{"formula": "NaCdSb", "sg": "F-43m", "xc": "DFT-r2SCAN", "remark": "only rough, in a semimetal", "ratio of the second-greatest to the greatest of the three principal plasma energies": 1}
{"formula": "Li3ZnGa2", "sg": "I41/amd", "xc": "DFT-r2SCAN", "ratio of the second-greatest to the greatest of the three principal plasma energies": 1}
{"formula": "LiMgAuIn", "sg": "F-43m", "xc": "DFT-r2SCAN", "ratio of the second-greatest to the greatest of the three principal plasma energies": 1}
{"formula": "ordered LiCd0.5Zn0.5", "sg": "F-43m", "xc": "r2SCAN+rVV10", "ratio of the second-greatest to the greatest of the three principal plasma energies": 1}
{"formula": "KCu8Se8", "sg": "P-3m1", "xc": "r2SCAN+rVV10", "ratio of the second-greatest to the greatest of the three principal plasma energies": 1}
{"formula": "LiMgIrSn", "sg": "F-43m", "xc": "DFT-r2SCAN", "ratio of the second-greatest to the greatest of the three principal plasma energies": 1}
{"formula": "BeAs", "sg": "F-43m", "xc": "r2SCAN+rVV10", "ratio of the second-greatest to the greatest of the three principal plasma energies": 1}
{"formula": "CuTe", "sg": "F-43m", "xc": "r2SCAN+rVV10", "ratio of the second-greatest to the greatest of the three principal plasma energies": 1}
{"formula": "Li2SrSi", "sg": "Pmmn", "xc": "DFT-r2SCAN", "remark": "only rough, in a semimetal", "ratio of the second-greatest to the greatest of the three principal plasma energies": 0.76}
{"formula": "Li2CuSi", "sg": "F-43m", "xc": "DFT-r2SCAN", "ratio of the second-greatest to the greatest of the three principal plasma energies": 1}
{"formula": "K2SnBi", "sg": "P4/mmm", "xc": "r2SCAN+rVV10", "ratio of the second-greatest to the greatest of the three principal plasma energies": 1}
{"formula": "Li3Cu2P2", "sg": "R-3m", "xc": "DFT-r2SCAN", "ratio of the second-greatest to the greatest of the three principal plasma energies": 1, "redness a* less yellowness b*": -6}